compound & case & theory & remark & assigned motion's contribution to the vibrational band [%] \\
\hline
α-cristobalite SiO2(101) with 4.9 single silanols per nm² & band of the symmetric Si-C stretch of CH3 bonded to Si (mixed with the symmetric Si-O stretch of O bonded to two Si; one mode per cell) at the reacting site before the step O-SiMe3* + [AlMe2(OiPr)]2 → O-Al2Me3(OiPr)2* + SiMe4 (earlier: SiMe3(NMe2) binds at O-H and loses NMe2 as HNMe2), 1.6 nm² cell & r2SCAN+rVV10 & less sure, as it couples to atoms that were held & 72 \\
clean Ru(0001) & band of the skeletal bend at N bonded to two C and two Ru (mixed with the antisymmetric Ru-N stretch of N bonded to two C and two Ru; skeletal bend at Ru bonded to N and 9 Ru; the lower in wavenumber of 2 such; one mode per cell) at the reacting site before the step SiMe3* → SiMe2* + Me* (earlier: SiMe3(NMe2) dissociates at its bond to NMe2), lateral cell size 1.0 nm² & r2SCAN+rVV10 & - & 40 \\